Simulation summary

## amorphous InGaZnO4 of low density (4.75 g/cm³), In atom (bonded to 5 O; 3.89 Å from the defect) at interstitial H (charge -1; as H on metal; nearest metals Ga at 1.6 Å, Zn at 2.1 Å, Ga at 3.2 Å, Zn at 3.4 Å and In at 3.7 Å)
LAK on r²SCAN geometries results
remark: such values missed their lab check, which had only other elements; a learned potential made the glass; usually not the lowest form at this charge
quadrupole coupling constant C_Q of ¹¹⁵In: 284 MHz